{"formula": "SnGe5N8", "sg": "Pm", "case": "-3.6% biaxial strain in the (001) plane", "xc": "DFT-r2SCAN", "maximum first-shell bond length around tin [angstrom]": 2.026, "strain perpendicular to the (001) plane [%]": 2.518}
{"formula": "Pb2TiSnO6", "sg": "Pmm2", "case": "-0.75% biaxial strain in the (100) plane", "xc": "DFT-PBE", "maximum first-shell bond length around tin [angstrom]": 2.216, "strain perpendicular to the (100) plane [%]": 0.577}